Calculated properties

RPBE on r2SCAN geometries run on Al1 N1 Ti2 (P63/mmc), Mn diffusion via vacancies, Al-site substitutional–vacancy pair, vacancy also on the Al site finished: magnetic moment of Mn (in the lowest state) = 3.30 μB
r2SCAN run on Cu (Fm-3m), Mn-Cl pair (Mn on Cu's site and Cl on Cu's site), separated by 3.74 Å, their lattice sites by 3.57 Å, 4 host atoms adjacent to both, 108-site supercell finished: magnetic moment of Mn = 3.93 μB, magnetic moment of Cl = 0.00 μB
PBEsol on r2SCAN geometries run on N5 Ta4 (I4/m), Mn interstitial defect (Mn_i) finished: magnetic moment of Mn = 3.43 μB
RPBE on rescaled PBEsol geometries run on Ir (Fm-3m), solute Mn on the (111) surface, surface: vicinal (332) (unreconstructed), step: B (close-packed, triangular microfacet), terrace width: 12.5 Å, line density: 1 Mn/8.1 Å of step, site: substitutional Mn_Ir (top layer, mid-terrace) finished: magnetic moment of Mn = 3.6 μB
RPBE on r2SCAN geometries run on Al1 Sc1 (Pm-3m), Mn-for-Al substitution (Mn_Al) finished: magnetic moment of Mn = 2.68 μB
r2SCAN run on Al1 Ni1 (Pm-3m), Mn-O pair (Mn on Al's site and O off-centre on a vacant Ni site), CsCl-type, supercell with 108 lattice sites, 4.52 Å apart after relaxation, sites 4.75 Å apart in the perfect lattice, no host neighbours in common, O next to 4 Al and 1 Ni atoms finished: magnetic moment of Mn = 3.77 μB, magnetic moment of O = 0.00 μB